CsCl-type AuZn by LDA -> formation energy -0.24 eV per atom; vs measured: formation enthalpy = -46.1 kJ/mol (298 K)
BaSr2Hf3O9 (#123) by HSE06 -> formation energy -3.43 eV per atom
La2PtGe3 (#44) by BLYP (remark: doubtful: it includes the strain energy of another functional's geometry) -> formation energy -0.81 eV per atom
Zn3Al (Pm-3m) by HSE06 (remark: doubtful: it includes the strain energy of another functional's geometry) -> formation energy 0.05 eV per atom
CsCu4P3 (#166) by MACE-MPA-0 (machine-learned potential) -> formation energy -0.09 eV per atom
MgHf2Pt2 (#71) by PBEsol -> formation energy -0.77 eV per atom
Pt2CuB (#164) by LDA -> formation energy -0.07 eV per atom
RuIn3 (#136) by PET-OMAD-S (machine-learned potential) -> formation energy -0.15 eV per atom